First-principles data

r²SCAN+rVV10 predicts that CrPoBr (space group P3m1, No. 156) has a hole mass (in the ab plane) of 0.44 m_e and a hole mass (along c) of 6.4 m_e.

r²SCAN+rVV10 predicts that Ba₃P₂ (space group Ia3̄, No. 206) has an elastic constant (C11) of 38.7 GPa, an elastic constant (C12) of 23.2 GPa and an elastic constant (C44) of 9.1 GPa.